DFT results

When ordered AmOBr₀.₅Cl₀.₅ (P4mm) ((100) in-plane biaxial strain of +3%, no out-of-plane cell relaxation) is calculated with r2SCAN, the net magnetization is 2.00 μ_B/atom.
We ran SCAN on zirconium tantalum carbide (ZrTa₃C₂) (C2/m) (in the TiTa₃C₂ lattice) and found that its D(E) averaged from about 0.4 eV below to about 0.4 eV above EF is 0.442 states/eV per atom.